DFT results

CdSiMoO6 in P312, under uniaxial strain of +2.4% in the [1-100] direction; PET-OMat-S+D3(BJ) (machine-learned potential); atomic volume: 11 Å³ per atom
RuCoIrPtSi8 in Pmm2, biaxially strained by +1.2% in the (001) plane; GGA-PBEsol; atomic volume: 15 Å³ per atom